Calculated properties

We ran HSE06 ΔSCF on r2SCAN+rVV10 geometries on an O atom (bonded to H and C; accepting an H bond from O, donating an H bond to O) of intact adsorbed HCOOH on a-InGaZnO4 (6.9 OH/nm²) (areal coverage of 0.86 per square nanometer) (remark: not checked against measurements; one small patch, and a learned potential made the glass; the surface is metastable, as it has a lower form) and found that its core-level O 1s binding-energy shift (relative to O bonded to H and C in gaseous HCOOH) is -2.43 eV.
We ran HSE06 ΔSCF on r2SCAN geometries on F(O)-Va(O) in α-quartz SiO2 (charge -1, atom: O with 2 Si at 1.59 to 1.75 Å, 2.4 Å from the defect) (remark: such values missed their lab check) and found that its core-level O 1s binding-energy shift (relative to the perfect crystal) is -2.30 eV.
We ran r2SCAN ΔSCF on an O atom (neighbours Ga at 1.86 Å (which has 4 O), Zn at 1.98 Å (4 O), In at 2.19 Å (6 O), In at 2.21 Å (5 O); 3.99 Å from the defect) at an O vacancy (charge 0; the missing O was bonded to 3 In and 1 Zn; nearest metals In at 1.7 Å, In at 1.9 Å, Zn at 2.2 Å, In at 2.7 Å and In at 3.5 Å) in amorphous mixed oxide of indium, gallium and zinc in the atomic proportions 5:1:3 (remark: not checked against measurements; a learned potential made the glass) and found that its core-level O 1s binding-energy shift (relative to its element's mean in the defect-free film) is 0.57 eV.